{"compound": "Zr₄CN₃", "space_group": "Pm3̄m, No. 221", "system": "under 7.5 GPa", "method": "GGA-PBEsol", "ν_H": 0.237, "longitudinal wave speed c_L in a polycrystal [km s⁻¹]": 8.551, "v_t (polycrystal) [km s⁻¹]": 5.018, "Debye characteristic temperature from elastic data [K]": 729.5}
{"compound": "Ge2STe", "space_group": "Pm", "system": "-1.6% biaxial strain in the (001) plane", "method": "PET-OMat-S (machine-learned potential)", "average volume per atom [Å³ per atom]": 26}